crystal  symmetry  system  theory  Bader charge of the Sb atom (defect charge +1) [e]  Bader charge of the Sb atom (defect charge -1) [e]  Bader charge of the Sb atom (defect charge -2) [e]  Bader charge of the Sb atom (defect charge -3) [e]
silicon carbodiimide nitride (Si2CN4)  Aea2  antimony-on-carbon substitution  DFT-r2SCAN  1.95  1.44  0.99  1.27